DFT results

## trigonal BeGa₂Ti₃ (P3̄m1)
MACE-MPA-0 (machine-learned potential) results
V/N: 14.7 Å³ per atom

## osmium diantimonide, slab model of the (100) surface, thickness ≈ 9 Å, As substituted for the outermost Sb
PBEsol results
workfunction: 4.90 eV

## tetragonal AgAu (P4/mmm)
PET-OMAD-S (machine-learned potential) results
V/N: 16.8 Å³ per atom

## tantalum disulfide, 2D sheet
PBE results
remark: doubtful
density of states N(E) averaged over approximately E_F ± 0.4 eV: 0.602 states/eV per atom

## (1 1 0)-oriented cubic LuReNiAl surface (F4̄3m), thickness t = 8.9 Å
MACE-MPA-0 (machine-learned potential) results
surface energy: 1.19 J/m^2

## (1 0 0)-oriented orthorhombic TiNiGe surface (Pnma), thickness t = 12.4 Å
PBEsol results
workfunction: 2.99 eV

## antifluorite Na2S (Fm-3m), neutral S vacancy, 48-atom cell, Na-rich
PBEsol results
remark: doubtful: it includes the strain energy of another functional's geometry
defect formation energy: 0.74 eV

## rhombohedral ordered ZnSe₀.₅Te₀.₅ (R3m)
PBEsol results
unit-cell edge length a: 4.136 Å
c: 20.25 Å

## (112̄0)-oriented trigonal PbSnSSe surface (P3m1), thickness t = 8.2 Å
PBEsol results
surface energy: 0.30 J/m^2

## (101̄0)-oriented B8 magnesium telluride surface, thickness t = 18.3 Å
AM05 results
calculated band-gap energy: 1.16 eV
measured: bulk MgTe (zincblende, F-43m): band gap = 3.4 eV (direct, low temperature)

## rhombohedral In₂Ga₂AlAs₅ (R3m)
PBEsol results
V/N: 24.9 Å³ per atom

## nickel diarsenide, slab model of the (111) surface, thickness ≈ 10 Å, Sb substituted for the outermost As
PBE results
workfunction: 4.43 eV

## α-quartz beryllium fluoride (P3₁21), O replacing F, 1 of 18 replaced
HSE06@PBE results
calculated maximum gap around the Fermi energy: 5.101 eV
calculated HOMO-LUMO energy gap ΔE_HL: 4.000 eV
cell spin magnetic moment: 1 μB
largest local spin magnetic moment μ_spin: 0.515 μB

## (0 0 1)-oriented orthorhombic HfTa₂Si₆ surface (C222), thickness t = 6.6 Å
r2SCAN results
average distance from each atom to its closest neighbor: 2.567 Å
height difference between the highest and lowest nuclei in the film: 4.543 Å
smallest interatomic separation: 2.536 Å

## (1 1 0)-oriented monoclinic BaThTe₄ surface (C2/m), thickness t = 5.7 Å
PBEsol results
electron affinity χ: 4.10 eV

## orthorhombic Sc₂GaN₃ (Immm)
r2SCAN+D3(BJ) results
bulk modulus B_0: 221 GPa

## Ga2PAs (P3m1), (11-20) surface, 3.9 Å film
HSE06@PBE results
electron affinity χ: 3.49 eV

## trigonal WSSe (P3m1), neutral antisite W on the Se sublattice (site 2 of 4), pure-element reservoirs, 36-atom supercell
rev-vdW-DF2 results
defect formation energy: 5.50 eV

## Ni3Fe, (111) film, about 8 Å thick, with Pt for the outermost Ni
PBEsol results
density of states N(E) averaged over approximately E_F ± 0.2 eV: 0.798 states/eV per atom
largest local spin magnetic moment μ_spin: 2.915 μB

## trigonal YGa₃N₄ (P3m1), Ge replacing N (site 1 of 4), 25% Ge doping
PBE results
remark: doubtful
cell spin magnetic moment: 0.000 μB
largest local spin magnetic moment μ_spin: 0.000 μB

## TiGeO4 (Cmmm)
HSE06 results
calculated band-gap energy: 2.91 eV

## monoclinic GeSn₂S₃Se₃ (Cm), 2D sheet, layer number N = 1
LDA results
remark: doubtful
VBM depth below vacuum: 6.10 eV

## (112̄0)-oriented rhombohedral Al₂NP surface (R3m), thickness t = 5.2 Å
PBE results
average distance from each atom to its closest neighbor: 1.978 Å
height difference between the highest and lowest nuclei in the film: 4.338 Å
smallest interatomic separation: 1.816 Å

## orthorhombic MoVS₄ (Pmmn), 2D sheet, layer number N = 1
PBE+D3(BJ) results
density of states N(E) averaged over approximately E_F ± 0.2 eV: 0.539 states/eV per atom